Calculated properties

We ran DFT-r2SCAN on langasite-type STGS and found that its number of 3p electrons per silicon atom in filled states is 0.9, its Si 3p-band center vs. VBM (occupied states) is -3.48 eV, its number of 2p electrons per oxygen atom in filled states is 5.1 and its O 2p-band center vs. VBM (occupied states) is -1.90 eV. When perovskite LaZrO2N is calculated with DFT-r2SCAN, the number of 2p electrons per oxygen atom in filled states is 4.9, the O 2p-band center vs. VBM (occupied states) is -3.43 eV, the number of 2p electrons per nitrogen atom in filled states is 4.1 and the N 2p-band center vs. VBM (occupied states) is -1.29 eV.